With r²SCAN+rVV10, we obtain for KAgSe (P4/nmm) an energy separation to the next band at the valence band maximum of 0.00 eV, a minimum energy separation to the next conduction band for states near the CBM of 2.06 eV, a minimum VB1–VB2 splitting over states near the VBM of 0.00 eV, a larger of the average electron and hole effective masses of 0.89 mₑ and an e–h directional contrast of 8.3. With DFT (r2SCAN), we obtain for HfNI (Pmmn) an energy separation to the next band at the valence band maximum of 0.25 eV, a minimum energy separation to the next conduction band for states near the CBM of 1.53 eV, a minimum VB1–VB2 splitting over states near the VBM of 0.20 eV and a r²SCAN mean in-plane hole mass of 0.32 mₑ. With DFT (r2SCAN), we obtain for tetragonal FeS an energy separation to the next band at the valence band maximum of 0.67 eV. Calculations on Rb2AgBr3 (Pnma) with r²SCAN+rVV10 yield an energy separation to the next band at the valence band maximum of 0.04 eV, a minimum energy separation to the next conduction band for states near the CBM of 0.36 eV, a minimum VB1–VB2 splitting over states near the VBM of 0.00 eV, a magnitude of the exchange splitting of the conduction band edge of 0.00 eV, an energy separation between the VBM and the opposite-spin valence band edge of 0.00 eV and a larger of the average electron and hole effective masses of 8.32 mₑ. Calculations on BaTeO3 (Ama2) with DFT (r2SCAN) yield an energy separation to the next band at the valence band maximum of 0.26 eV, a minimum energy separation to the next conduction band for states near the CBM of 0.93 eV, a minimum VB1–VB2 splitting over states near the VBM of 0.00 eV, a magnitude of the exchange splitting of the conduction band edge of 0.00 eV, an energy separation between the VBM and the opposite-spin valence band edge of 0.00 eV and a larger of the average electron and hole effective masses of 1.53 mₑ. Calculations on Zn2SeCl2 (P-4m2) with r²SCAN+rVV10 yield an energy separation to the next band at the valence band maximum of 0.00 eV, a minimum energy separation to the next conduction band for states near the CBM of 0.39 eV, a minimum VB1–VB2 splitting over states near the VBM of 0.00 eV, a magnitude of the exchange splitting of the conduction band edge of 0.00 eV, an energy separation between the VBM and the opposite-spin valence band edge of 0.00 eV and an average in-plane electron effective mass of 0.21 mₑ. With r²SCAN+rVV10, we obtain for K3AuSn4 (Pmmn) an energy separation to the next band at the valence band maximum of 0.00 eV, a minimum energy separation to the next conduction band for states near the CBM of 0.00 eV, a minimum VB1–VB2 splitting over states near the VBM of 0.00 eV, a larger of the average electron and hole effective masses of 0.48 mₑ and an e–h directional contrast of 2.6. With DFT (r2SCAN), we obtain for NaNbO2 (P-6m2) (remark: or more) an energy separation to the next band at the valence band maximum of 3.00 eV and a minimum VB1–VB2 splitting over states near the VBM of 3.00 eV. With DFT (r2SCAN), we obtain for TlCrF4 (P4/mmm) an energy separation to the next band at the valence band maximum of 0.13 eV, a minimum energy separation to the next conduction band for states near the CBM of 0.90 eV and a minimum VB1–VB2 splitting over states near the VBM of 0.00 eV. Calculations on KMo2SbO8 (P-1) with DFT (r2SCAN) yield an energy separation to the next band at the valence band maximum of 0.72 eV, a minimum energy separation to the next conduction band for states near the CBM of 0.11 eV, a minimum VB1–VB2 splitting over states near the VBM of 0.57 eV, a magnitude of the exchange splitting of the conduction band edge of 0.00 eV and an energy separation between the VBM and the opposite-spin valence band edge of 0.00 eV. Calculations on La2ZnO4 (I4/mmm) with DFT (r2SCAN) yield an energy separation to the next band at the valence band maximum of 1.29 eV, a minimum energy separation to the next conduction band for states near the CBM of 2.88 eV and a minimum VB1–VB2 splitting over states near the VBM of 1.20 eV. Calculations on Li3BiS3 (Pmn2_1) with r²SCAN+rVV10 yield an energy separation to the next band at the valence band maximum of 0.11 eV, a minimum energy separation to the next conduction band for states near the CBM of 0.00 eV, a minimum VB1–VB2 splitting over states near the VBM of 0.00 eV and an average in-plane electron effective mass of 0.21 mₑ. Calculations on Cs2AgAuCl6 (I4/mmm) with DFT (r2SCAN) yield an energy separation to the next band at the valence band maximum of 1.20 eV, a minimum energy separation to the next conduction band for states near the CBM of 3.37 eV, a minimum VB1–VB2 splitting over states near the VBM of 1.07 eV and a max(m_DOS,e, m_DOS,h) from r2SCAN of 2.39 mₑ. Calculations on KCrTe (P4/nmm) with r²SCAN+rVV10 yield an energy separation to the next band at the valence band maximum of 0.00 eV, a minimum energy separation to the next conduction band for states near the CBM of 0.78 eV and a minimum VB1–VB2 splitting over states near the VBM of 0.00 eV. With r²SCAN+rVV10, we obtain for Li4CuCl5 (P6_3mc) an energy separation to the next band at the valence band maximum of 0.00 eV, a minimum energy separation to the next conduction band for states near the CBM of 0.00 eV, a minimum VB1–VB2 splitting over states near the VBM of 0.00 eV, a magnitude of the exchange splitting of the conduction band edge of 0.00 eV and an energy separation between the VBM and the opposite-spin valence band edge of 0.00 eV. With a calculation of effective masses (r²SCAN on HSE06+D3's structure, without spin-orbit coupling), we obtain for Cd5Zr2S4Cl10 (P2) an energy separation to the next band at the valence band maximum of 0.08 eV, a minimum energy separation to the next conduction band for states near the CBM of 0.50 eV, a minimum VB1–VB2 splitting over states near the VBM of 0.00 eV, a magnitude of the exchange splitting of the conduction band edge of 0.00 eV and an energy separation between the VBM and the opposite-spin valence band edge of 0.00 eV.